Crystal, System, Method, Remark, Result
clean W(110) surface, "O atom (in C5O5W; bonded to C; one of 3 alike) of reacted W(CO)6 (split into C5O5W (on W) and CO (on W)), coverage 0.88 × 10¹⁴ cm⁻²", r2SCAN ΔSCF on r2SCAN+rVV10 geometries, "its lab check passed, but had no case like this; other products may be lower; a charge-transfer final state, so the main line may lie higher", "EB(O 1s) (EF = 0, calibrated to one experimental line) 532.57 eV"
amorphous In-Ga-Zn oxide (In:Ga:Zn = 5:1:6), "Ga atom (with a share of the trapped electrons; neighbours O at 1.85, 1.87 and 1.93 Å; nearest metal In at 2.70 Å; 1.64 Å from the defect) at an O vacancy (charge 0; the missing O was bonded to 2 In, 1 Ga and 1 Zn; nearest metals Ga at 1.6 Å, In at 1.8 Å, Zn at 2.3 Å, In at 2.7 Å and In at 3.5 Å)", r2SCAN ΔSCF, not checked against measurements; a learned potential made the glass, ΔEB(Ga 2p) with respect to the pristine-film Ga average -0.49 eV
amorphous SiO2 with 4.1 OH per nm², "reaction O-H* + HfCp2Cl2 → O-Hf(C5H5)Cl2* + CpH (HfCp2Cl2 = dichlorobis(cyclopentadienyl)hafnium) at a full inhibitor layer of acetic acid (bound by AcOH + OH* → C2H3O2* + H2O; 3.4 per nm²), less one molecule per cell,, 1.45 nm² cell, gas at 10 Pa", transition-state theory on optB88-vdW//r2SCAN+rVV10, not checked against measurements; one patch of a glass that a learned potential made; the slab has a lower form; with estimated vibrations, log10(k/s⁻¹) from the adsorbed state at 250 °C -4.5
gaseous SiMe2(OH)2⁺, "doublet, cation of: dihydroxydimethylsilane", ωB97X-D3(BJ), -, angle O-Si-O 114 deg
an isolated pair of neutral K and Pd atoms, "lowest electronic state found, relative to the separate atoms", scalar-relativistic Hartree-Fock, not checked against measurements, interatomic potential at 0.25 Å 9182.7 eV; interatomic potential at 0.3 Å 6132.8 eV; interatomic potential at 0.35 Å 4177.0 eV; interatomic potential at 0.4 Å 2912.4 eV; interatomic potential at 0.45 Å 2101.2 eV; interatomic potential at 0.5 Å 1554.3 eV
a-InGaZnO4 at a low density of 5.53 g/cm³, "O atom (bonded to 3 Ga; 2.46 Å from the defect) at an O vacancy (charge 0; the missing O was bonded to 2 Ga and 2 Zn; nearest metals Ga at 1.2 Å, Zn at 1.8 Å, Zn at 1.9 Å, Ga at 2.6 Å and Ga at 2.9 Å)", LAK on r2SCAN geometries, such values missed their lab check; a learned potential made the glass, ¹⁷O NMR quadrupolar coupling parameter C_Q 5.38 MHz
Ir on Pd's site in free-standing monolayer PdS2 (pentagonal), -, dielectric-dependent range-separated hybrid r2SCAN, -, q at EF = E_VBM + Eg/2 0.00 e; most positive thermodynamically stable charge 1 e; q_min (stable charge states) -1 e
an adlayer of atomic Ni on Ni-terminated δ-Ni2Si(100) (axes b < a < c), 1.05 nm² cell, optB88-vdW//rev-vdW-DF2, not checked against measurements; the program warned about an electronic state, mean energy of formation per adsorbate from Ni(s) at 3.8 per nm² 0.05 eV